First-principles data

formula & system & theory & result \\
\hline
TiCl4/NiAl(110), clean surface & molecularly adsorbed at 1.08 per nm² & r2SCAN+rVV10 & deformation energy of the surface 0.23 eV; deformation energy of the adsorbate 3.09 eV; interaction energy of the deformed adsorbate and surface -5.08 eV; nonlocal dispersion term of the adsorption energy -0.59 eV; zero-point energy change on adsorption 0.01 eV; highest harmonic wavenumber of the adsorbate 355 cm-1 \\
GaCl3 adsorbed on the α-cristobalite SiO2 (101) surface (4.9 single silanols nm⁻²) & molecularly adsorbed at 0.61 per nm² & r2SCAN+rVV10 & deformation energy of the surface 0.30 eV; deformation energy of the adsorbate 0.29 eV; interaction energy of the deformed adsorbate and surface -1.89 eV; nonlocal dispersion term of the adsorption energy -0.24 eV; zero-point energy change on adsorption 0.02 eV; highest harmonic wavenumber of the adsorbate 435 cm-1 \\
F atom adsorbed on the clean Ru(10-10) surface & areal density of adsorbates: 1.09 nm⁻² & r2SCAN+rVV10 & deformation energy of the surface 0.07 eV; interaction energy of the deformed adsorbate and surface -4.52 eV; nonlocal dispersion term of the adsorption energy -0.08 eV; zero-point energy change on adsorption 0.04 eV; highest harmonic wavenumber of the adsorbate 430 cm-1 \\
VO(OiPr)3 adsorbed on bare Cu(111) & coverage 0.67 per nm², intact & r2SCAN+rVV10 & deformation energy of the surface 0.11 eV; deformation energy of the adsorbate 0.07 eV; interaction energy of the deformed adsorbate and surface -1.97 eV; nonlocal dispersion term of the adsorption energy -1.02 eV \\